| Crystal | System | Method | Remark | Adsorption energy penalty vs. the clean surface (positive = weaker binding) [eV] |
|---|---|---|---|---|
| atomic oxygen adsorbed on ruthenium (0001) with oxygen preadsorbed at 7.5 atoms/nm² | 1.59 nm² surface supercell | optB88-vdW//rev-vdW-DF2 | the same calculation in rev-vdW-DF2 missed its lab check on clean surfaces; the clean surface's cell may differ in width | 0.74 |
| BH2(ads) on (CH3)3CN-precovered Mo(110) with a (CH3)3CN areal density of 1.7 × 10^14 cm⁻² | 1.75 nm² surface supercell | r2SCAN+rVV10//rev-vdW-DF2 | the same calculation in rev-vdW-DF2 missed its lab check on clean surfaces; the clean surface's cell may differ in width | -0.11 |